Calculated properties

r2SCAN run on InVO₂ [No. 166], sheared by +4.5% between the [0001] and [1-100] axes finished: density of states within about 0.2 eV of the Fermi energy = 0.521 states/eV per atom, Fermi velocity averaged over the Fermi surface = 1.953 10⁵ m/s, spin polarization ratio near the Fermi energy = 78.14 %, largest atomic spin magnetic moment = 1.547 Bohr magnetons, total energy per atom referenced to zero strain = 2.708 meV atom⁻¹, shear stress component = 1.452 GPa
r2SCAN run on ordered Al₀.₅In₀.₅Pt [No. 63] finished: density of states within about 0.2 eV of the Fermi energy = 0.240 states/eV per atom
BEEF-vdW run on InAlZn2 [P4/mmm] finished: density of states within about 0.2 eV of the Fermi energy = 0.363 states/eV per atom, isotropic shear modulus μ (Hill approximation) = 5.21 GPa, modulus of elasticity (Hill average) = 15.06 GPa, elastic constant C11 = 54.74 GPa, elastic constant C12 = 46.84 GPa, elastic constant C13 = 34.76 GPa
LAK run on ordered InAs₀.₂₅Sb₀.₇₅ [No. 156] finished: density of states within about 0.2 eV of the Fermi energy = 0.024 states/eV per atom
LAK run on TaW₄Mo [No. 164] finished: density of states within about 0.2 eV of the Fermi energy = 0.309 states/eV per atom
r²SCAN+rVV10 run on Pt₃SSe₂Te₃ [No. 156] finished: density of states within about 0.2 eV of the Fermi energy = 0.280 states/eV per atom
HSE06 run on Mo4Ru [I4/m] finished: density of states within about 0.2 eV of the Fermi energy = 0.737 states/eV per atom
WC run on Hf2PtSi2 [Immm] finished: density of states within about 0.2 eV of the Fermi energy = 0.498 states/eV per atom